{"compound": "(0 0 1)-oriented rock-salt silver chloride surface", "system": "10.9 Å thin film", "method": "WC", "remark": "doubtful: it includes the strain energy of another functional's geometry", "surface energy [J/m²]": 0.21}
{"compound": "(11-20)-oriented ordered In0.25Ga0.5Al0.25As surface", "space_group": "R3m", "system": "10.3 Å thin film", "method": "DFT-PBE", "surface energy [J/m²]": 0.52}
{"compound": "(1 0 0)-oriented TiTaCo2Si2 surface", "space_group": "Pmn2_1", "system": "3.6 Å thin film", "method": "DFT-PBEsol", "surface energy [J/m²]": 2.61}
{"compound": "(11-20)-oriented TiSiC2 surface", "space_group": "P6_3mc", "system": "6.4 Å thin film", "method": "DFT-PBEsol", "surface energy [J/m²]": 2.17}
{"compound": "(1 1 0)-oriented CsCl-type AlPd surface", "system": "8.6 Å thin film", "method": "DFT-PBEsol", "surface energy [J/m²]": 1.37}
{"compound": "L12 PtNi3", "space_group": "Pm-3m", "system": "(111) surface, 6.2 Å film", "method": "DFT (LDA)", "remark": "doubtful: it includes the strain energy of another functional's geometry", "surface energy [J/m²]": 2.59}
{"compound": "(0 1 0)-oriented fergusonite lanthanum niobate surface", "system": "5.7 Å thin film", "method": "DFT-PBEsol", "surface energy [J/m²]": 0.98}
{"compound": "(0 1 0)-oriented TaW surface", "space_group": "Cmmm", "system": "9.3 Å thin film", "method": "DFT-r2SCAN", "surface energy [J/m²]": 2.90}
{"compound": "(1 0 1)-oriented KInTe2 surface", "space_group": "I4/mcm", "system": "5.7 Å thin film", "method": "DFT-PBE", "surface energy [J/m²]": 0.12}
{"compound": "(0 0 1)-oriented WAl12 surface", "space_group": "Im-3", "system": "3.8 Å thin film", "method": "DFT-PBE", "surface energy [J/m²]": 1.23}
{"compound": "(0001)-oriented ilmenite zinc metastannate surface", "system": "19.1 Å thin film", "method": "rigid-ion Morse (force field)", "surface energy [J/m²]": 0.87}
{"compound": "(1 0 0)-oriented monoclinic tungsten diphosphide surface", "system": "14.9 Å thin film", "method": "rev-vdW-DF2", "remark": "doubtful: it includes the strain energy of another functional's geometry", "surface energy [J/m²]": 1.84}
{"compound": "(1 0 1)-oriented CsMn2P2 surface", "space_group": "I4/mmm", "system": "10.9 Å thin film", "method": "DFT-PBEsol", "surface energy [J/m²]": 0.98}
{"compound": "(11-20)-oriented InGaAlN3 surface", "space_group": "P3m1", "system": "4.9 Å thin film", "method": "vdW-DF2", "remark": "doubtful: it includes the strain energy of another functional's geometry", "surface energy [J/m²]": 1.56}
{"compound": "(0 1 0)-oriented cesium chromium trichloride surface", "space_group": "C2/m", "system": "10.7 Å thin film", "method": "MACE-MPA-0 (machine-learned potential)", "remark": "not the ground state", "surface energy [J/m²]": 0.16}
{"compound": "(0 1 0)-oriented dicopper tin trisulfide surface", "space_group": "Cc", "system": "5.7 Å thin film", "method": "r2SCAN+rVV10", "remark": "doubtful: it includes the strain energy of another functional's geometry", "surface energy [J/m²]": 0.64}
{"compound": "(1 0 0)-oriented ordered Ga0.4Al0.6P0.4As0.6 surface", "space_group": "Imm2", "system": "4.0 Å thin film", "method": "DFT-PBE", "surface energy [J/m²]": 0.57}
{"compound": "(11-20)-oriented TiClF surface", "space_group": "P6_3/mmc", "system": "6.1 Å thin film", "method": "DFT-r2SCAN", "remark": "doubtful: it includes the strain energy of another functional's geometry", "surface energy [J/m²]": -0.44}
{"compound": "(1 0 0)-oriented ordered Hf0.5Ti0.5Ge0.5Si1.5 surface", "space_group": "C2", "system": "6.5 Å thin film", "method": "DFT-r2SCAN", "surface energy [J/m²]": 1.76}
{"compound": "PtNiGe2", "space_group": "P21/m", "system": "(010) surface, 3.6 Å film", "method": "DFT-PBE", "remark": "doubtful: it includes the strain energy of another functional's geometry", "surface energy [J/m²]": 0.86}
{"compound": "(11-20)-oriented MgLu surface", "space_group": "P-6m2", "system": "8.2 Å thin film", "method": "DFT-PBEsol", "surface energy [J/m²]": 0.99}
{"compound": "(1 0 0)-oriented thorium diantimonide surface", "space_group": "P4/nmm", "system": "10.9 Å thin film", "method": "DFT-r2SCAN", "surface energy [J/m²]": 1.07}
{"compound": "Mg2ZnPd", "space_group": "Fm-3m", "system": "(110) surface, 11.4 Å film", "method": "DFT-r2SCAN", "remark": "doubtful: it includes the strain energy of another functional's geometry", "surface energy [J/m²]": 1.02}
{"compound": "(11-20)-oriented ScGaZnO4 surface", "space_group": "R3m", "system": "8.2 Å thin film", "method": "DFT (LDA)", "remark": "doubtful: it includes the strain energy of another functional's geometry", "surface energy [J/m²]": 1.47}